crystal; system; method; remark; result
slab of Si(001) with an otherwise unterminated 2×1 surface; band of the Si-H stretch of SiH bonded to Ge and two Si (one mode per cell) at the reacting site before the step H* + Cl* → HCl(g) (at the two atoms of one dimer (Si-H and Ge-Cl)), 2.4 nm² cell; DFT-PBEsol; -; avg. bond length (stretching bonds) 1.503 Å
α-cristobalite SiO2(101) with 4.9 single silanols per nm²; "band of the Si-O stretch of OH bonded to Si (mixed with the motion of the slab's own bonds; 2 modes per cell) at the reacting site after the step Hf-O-H* + SiCl4 → Hf-O-SiCl3* + HCl (earlier: HfCl4 binds at O-H and loses Cl as HCl, then H2O replaces the grafted group's Cl with OH, releasing HCl (three times)), 1.6 nm² cell"; r²SCAN+rVV10; the product may have lower forms; "avg. bond length (stretching bonds) 1.616 Å; bond-projected interatomic force constant in Cartesian coordinates 28.0 eV/Å²; contrib. of named motion to band 61 %"